First-principles data

one Co adatom on surface-alloyed Cu(111) (top-layer atomic ratio Co:Cu = 1:3)
functional: PBEsol
remark: the added element's arrangement is assumed
shortest adatom–Co bond length at the global-minimum site: 2.06 Å
vertical adatom height in the most favourable adsorption site, referenced to the clean surface's outermost atom: 1.62 Å
Bader charge in the most favourable adsorption site: 0.14 e
absolute Hirshfeld spin moment of the adatom at its most stable site: 2.15 μ_B